Simulation summary

[SOGGA11] AlSb (F-43m): bulk modulus K = 55 GPa; vs measured: bulk modulus 58.1 GPa
[vdW-DF3-opt1] RuCoGaGe (F-43m), Hg substituting for Ga, 1 in 8: near-Fermi-level density of states (DOS, window half-width ≈ 0.4 eV) = 0.479 states/eV per atom